According to r2SCAN, La4O4S3 (space group Amm2, orthorhombic) has a net moment of 0.00 μB per atom. At the anisotropic Eliashberg theory in r2SCAN level, MoNb6B8C3 (space group P-3m1, trigonal) shows a superconducting temperature by anisotropic Eliashberg theory in r2SCAN of 8.6 K.